compound	space group	system	theory	remark	highest optical phonon frequency at Γ [cm^-1]	experimental value
tetragonal AuLi	I41/amd	-	PET-MAD-S 1.6 (machine-learned potential)	without LO-TO splitting	357	-
tetragonal rutile SnO2	-	+2% biaxial strain in the (100) plane	rigid-ion Morse (force field)	without LO-TO splitting	839	unstrained SnO2 (rutile, P42/mnm): highest zone-centre phonon 782 cm⁻¹ (single crystal, B2g)
monoclinic ordered Ge0.5Sn0.5O2	Cc	-	r2SCAN	without LO-TO splitting	937	-
Pd2Ni	I4/mmm	+3% uniaxial strain along [001], other dimensions held	r2SCAN	without LO-TO splitting	221	-
orthorhombic ordered Mg0.25Cd0.25Zn0.5	Cmmm	-	MACE-MPA-0 (machine-learned potential)	without LO-TO splitting	235	-
Au2InAlS2Se2	P1	-	r2SCAN	without LO-TO splitting	413	-
trigonal LuTiSbO6	P312	on the lattice of LuHfSbO6	r2SCAN+D3(BJ)	without LO-TO splitting	651	-
monoclinic CaOF	C2/m	-	r2SCAN	without LO-TO splitting	899	-
tetragonal Nb7Mo	I4/mmm	-	PET-MAD-S 1.6 (machine-learned potential)	without LO-TO splitting	197	-
triclinic Bi2Sb4O8Se	P-1	on the lattice of Bi2Sb4O8S	HSE06	without LO-TO splitting	735	-
hexagonal WV2B6	P6/mmm	-	PET-OMAD-S (machine-learned potential)	without LO-TO splitting	987	-
hexagonal HfBe2	P6/mmm	-	r2SCAN	without LO-TO splitting	631	-
In4AsSb3	R3m	on the lattice of In4PSb3	PET-OMAD-S (machine-learned potential)	without LO-TO splitting	209	-
monoclinic NaLiZnSnSe4	Pc	-	r2SCAN	without LO-TO splitting	326	-
orthorhombic BaIn2	Imma	-	PBEsol	without LO-TO splitting	141	-
rhombohedral ZrTi2N3	R32	-	MACE-MPA-0 (machine-learned potential)	without LO-TO splitting	619	-